First-principles data

DFT-r2SCAN predicts that Sc2S2Te (space group I4/mmm) has a formation enthalpy of -1.55 eV per atom. DFT-PBEsol gives LaCdPO (space group R-3m) a computed band gap Eg of 1.28 eV. DFT-r2SCAN predicts that Mg2CdZn4O7 (space group R3m) (-4.5% strain along [0001], no Poisson relaxation) has a nearest-neighbor distance averaged over all atoms of 1.948 Å, a shortest O–neighbor distance in the first coordination shell of 1.919 Å and a maximum first-shell O–neighbour separation r_max of 2.174 Å. SevenNet-l3i5 (machine-learned potential) gives Co2PtNi (space group Amm2) (-1.5% biaxial strain in the (100) plane) a mean atomic volume of 11.9 Å³ per atom.